formula & case & functional & remark & result \\
\hline
HfH(cyclo[CCHCHCHCH])(NH)Cl adsorbed on Hf/N-terminated HfN(100) & - & rev-vdW-DF2 & - & Bader charge on the adsorbate (net) -1.60 e; adsorption-induced work function shift Δφ for a surface area of 1.03 nm² per adsorbate 0.74 eV; maximum harmonic vibrational wavenumber of the adsorbate 3418 cm⁻¹ \\
C₅H₅N on bare Cu(110) & non-dissociative adsorption, θ = 0.93 nm⁻² & r2SCAN+rVV10 & - & Bader charge on the adsorbate (net, positive for electron loss) -0.31 e; work function change upon adsorption -0.75 eV \\
clean AlN(10-10) with adsorbed Mo(CO)6 & non-dissociative adsorption, θ = 1.08 nm⁻² & r2SCAN+rVV10 & a bond of the surface opens & Bader charge on the adsorbate (net, positive for electron loss) -1.30 e; VL shift upon adsorption 1.13 eV \\
Ni(tmeda)(C2H4)Cl adsorbed on Ni(111) & tmeda: tetramethylethylenediamine & rev-vdW-DF2 & some starts fell apart, so it may be short-lived & Bader charge on the adsorbate (net) -0.42 e \\
NF3 on CH3-terminated Si(111), all top-layer Si dangling bonds capped by CH3 & non-dissociative adsorption, θ = 0.87 nm⁻² & r2SCAN+rVV10 & - & Bader charge on the adsorbate (net, positive for electron loss) -0.01 e; VL shift upon adsorption -0.08 eV \\
SiHI2* on Mo3Si(110) (Si-terminated) with 5.9 O per nm² pre-adsorbed & surface cell area 1.35 nm² & rev-vdW-DF2 & the layer rearranges into a higher form than its reference, and a lower one may exist & Bader charge on the adsorbate (net) -0.21 e; adsorption-induced work function change -0.22 eV; maximum harmonic vibrational wavenumber of the adsorbate 2067 cm⁻¹ \\
O2 adsorbed on the Rh(211) surface precovered with 7.5 × 10^14 O atoms/cm² & surface cell area 1.07 nm² & rev-vdW-DF2 & an adsorbed state may be short-lived & Bader charge on the adsorbate (net) -0.49 e; adsorption-induced work function change 0.33 eV; maximum harmonic vibrational wavenumber of the adsorbate 980 cm⁻¹ \\
Al(CH3)2Cl* on Al3Ta(110) (Al-terminated) with 15.1 F per nm² pre-adsorbed & surface cell area 1.4 nm² & rev-vdW-DF2 & the surface itself rearranges; the layer rearranges into a lower form than its reference; the layer has a lower arrangement that the search missed; the search may have missed a lower arrangement of the layer; may include a further rebuilding of the surface & Bader charge on the adsorbate (net) 0.11 e; adsorption-induced work function change -0.75 eV; maximum harmonic vibrational wavenumber of the adsorbate 3025 cm⁻¹ \\
Al(N(CH3)2)3 adsorbed on Al-terminated θ-CuAl2(001) precovered with 6.6 I per nm² & surface cell area 1.83 nm² & rev-vdW-DF2 & - & Bader charge on the adsorbate (net) 0.06 e; adsorption-induced work function change -0.21 eV; maximum harmonic vibrational wavenumber of the adsorbate 3009 cm⁻¹ \\
CH3CH2I adsorbed on Ru(0001) precovered with p-cymene at 0.6 molecules per nm² & 1.59 nm² cell, cymene: p-cymene & rev-vdW-DF2 & - & Bader charge on the adsorbate (net) 0.08 e; adsorption-induced work function change -0.44 eV; maximum harmonic vibrational wavenumber of the adsorbate 3035 cm⁻¹ \\
NH2 adsorbed on Ir(111) precovered with 2.9 PF3 per nm² & 1.03 nm² cell & rev-vdW-DF2 & - & Bader charge on the adsorbate (net) -0.18 e; adsorption-induced work function change -0.33 eV; maximum harmonic vibrational wavenumber of the adsorbate 3429 cm⁻¹ \\
atomic O adsorbed on Al/Rh-terminated RhAl(110) precovered with 6.9 Al(CH3) per nm² & 1.01 nm² cell & rev-vdW-DF2 & an adsorbed state may be short-lived & Bader charge on the adsorbate (net) -1.28 e; adsorption-induced work function change 0.01 eV; maximum harmonic vibrational wavenumber of the adsorbate 570 cm⁻¹ \\
SiCl4 adsorbed on Ru/Si-terminated CsCl-type RuSi(110) precovered with 14.4 Si per nm² & surface cell area 0.97 nm² & rev-vdW-DF2 & - & Bader charge on the adsorbate (net) -0.04 e; adsorption-induced work function change -0.05 eV; maximum harmonic vibrational wavenumber of the adsorbate 593 cm⁻¹ \\
H/NiSi2(111) (adatom, Si-terminated surface, preadsorbed CH3 at 3.5 nm⁻²) & surface cell area 1.15 nm² & rev-vdW-DF2 & - & Bader charge on the adsorbate (net) -0.62 e; adsorption-induced work function change 0.05 eV; maximum harmonic vibrational wavenumber of the adsorbate 1989 cm⁻¹ \\
CH2CH2OH on (CH3)3CN/Mo(110) at a precoverage of 2.9 (CH3)3CN/nm² & surface cell area 1.75 nm² & rev-vdW-DF2 & - & Bader charge on the adsorbate (net) -0.54 e; adsorption-induced work function change -0.29 eV; maximum harmonic vibrational wavenumber of the adsorbate 3444 cm⁻¹ \\
octafluorocyclobutane adsorbed on bare In0.5Ga0.5As(110) & coverage 0.69 per nm², intact & r2SCAN+rVV10 & the alloy is an ordered stand-in & Bader charge on the adsorbate (net, positive for electron loss) -0.08 e; VL shift upon adsorption -0.15 eV \\
SiMe3Cl adsorbed on GaN(10-10), with one NH2 on each top Ga and one H on each top N & coverage 1.01 per nm², intact & r2SCAN+rVV10 & - & Bader charge on the adsorbate (net, positive for electron loss) -0.01 e; VL shift upon adsorption 0.01 eV \\
Mo(PF3)3* on Si-terminated Mo5Si3(110) & - & rev-vdW-DF2 & - & Bader charge on the adsorbate (net) -0.32 e; adsorption-induced work function shift Δφ for a surface area of 1.68 nm² per adsorbate 0.43 eV; maximum harmonic vibrational wavenumber of the adsorbate 846 cm⁻¹ \\
CoCp2 adsorbed on bare InP(110) & non-dissociative adsorption, θ = 0.68 nm⁻² & r2SCAN+rVV10 & - & Bader charge on the adsorbate (net, positive for electron loss) 0.15 e; VL shift upon adsorption -0.98 eV; absolute value of the Hirshfeld magnetic moment on the adsorbate 0.85 Bohr magnetons \\
AlMe2(OiPr) adsorbed on bare monoclinic HfO2(001) & non-dissociative adsorption, θ = 0.95 nm⁻² & r2SCAN+rVV10 & the surface is metastable, as it has a lower form; at best metastable, as a reacted form is lower in r2SCAN+rVV10; a bond of the surface opens & Bader charge on the adsorbate (net, positive for electron loss) 0.14 e; VL shift upon adsorption -0.37 eV \\
SiCl2 adsorbed on the (110) facet of tetragonal-phase MoSi2 terminated by molybdenum and silicon & - & rev-vdW-DF2 & - & Bader charge on the adsorbate (net) -0.53 e \\
SiH3CH3* on TaSi2(10-12) (Si-terminated) with 6.5 I per nm² pre-adsorbed & surface cell area 1.53 nm² & rev-vdW-DF2 & the surface itself rearranges; an adsorbed state may be short-lived & Bader charge on the adsorbate (net) -0.02 e; adsorption-induced work function change 0.01 eV; maximum harmonic vibrational wavenumber of the adsorbate 3023 cm⁻¹ \\
iPrOH adsorbed on bare Si0.5Ge0.5(100), with buckled dimers (p(2×2)) & non-dissociative adsorption, θ = 0.82 nm⁻² & r2SCAN+rVV10 & one random arrangement of the alloy & Bader charge on the adsorbate (net, positive for electron loss) -0.08 e; VL shift upon adsorption -0.77 eV \\
O2 adsorbed on hydroxylated monoclinic ZrO2(-111), with 2.3 terminal OH, 2.3 bridging OH and 2.3 H2O per nm² & coverage 0.75 per nm², intact & r2SCAN+rVV10 & - & Bader charge on the adsorbate (net, positive for electron loss) -0.01 e; VL shift upon adsorption -0.09 eV; absolute value of the Hirshfeld magnetic moment on the adsorbate 1.95 Bohr magnetons \\
Zr(cyclo[CCHCHCHCH]) adsorbed on Al-terminated D023-ZrAl3(110) & - & rev-vdW-DF2 & - & Bader charge on the adsorbate (net) -0.08 e; adsorption-induced work function shift Δφ for a surface area of 1.47 nm² per adsorbate -0.16 eV; maximum harmonic vibrational wavenumber of the adsorbate 3132 cm⁻¹ \\
SiH2I adsorbed on Ni/Si-terminated NiSi(111) precovered with 1.9 dmap per nm² & 1.54 nm² cell, dmap: 1-dimethylamino-2-propoxide & rev-vdW-DF2 & the layer has a lower arrangement that the search missed & Bader charge on the adsorbate (net) -0.30 e; adsorption-induced work function change 0.84 eV; maximum harmonic vibrational wavenumber of the adsorbate 2123 cm⁻¹ \\
SiHCl adsorbed on Co/Si-terminated CoSi(100) precovered with 13.7 Si per nm² & 1.17 nm² cell & rev-vdW-DF2 & - & Bader charge on the adsorbate (net) -0.05 e; adsorption-induced work function change 0.18 eV; maximum harmonic vibrational wavenumber of the adsorbate 2094 cm⁻¹ \\
Mo(CO)6 on the fluorinated rutile TiO2(110) surface carrying 5.2 terminal and 5.2 bridging F atoms per nm² & non-dissociative adsorption, θ = 0.87 nm⁻² & r2SCAN+rVV10 & the gap nearly closes, so it's sensitive to the cell and method; the surface is metastable, as it has a lower form & Bader charge on the adsorbate (net, positive for electron loss) 0.10 e; VL shift upon adsorption -0.35 eV \\
O2 adsorbed on β-Si3N4(0001) with 6.0 Si-H and 6.0 NH per nm² & coverage 0.67 per nm², intact & r2SCAN+rVV10 & at best metastable, as a reacted form is lower in r2SCAN+rVV10; a bond of the surface opens & Bader charge on the adsorbate (net, positive for electron loss) -1.71 e; VL shift upon adsorption 0.46 eV; absolute value of the Hirshfeld magnetic moment on the adsorbate 0.00 Bohr magnetons \\
Ni(NO)* on Al-terminated NiAl(100) & - & rev-vdW-DF2 & some starts fell apart, so it may be short-lived & Bader charge on the adsorbate (net) -1.90 e; adsorption-induced work function shift Δφ for a surface area of 1.0 nm² per adsorbate 0.44 eV; maximum harmonic vibrational wavenumber of the adsorbate 1777 cm⁻¹ \\
CH3NC(CH2)NCH2 adsorbed on the Al/Cu-terminated (001) surface of η2-CuAl, indexed with b < c < a & - & rev-vdW-DF2 & - & Bader charge on the adsorbate (net) -2.01 e; adsorption-induced work function shift Δφ for a surface area of 1.23 nm² per adsorbate -0.02 eV; maximum harmonic vibrational wavenumber of the adsorbate 3110 cm⁻¹ \\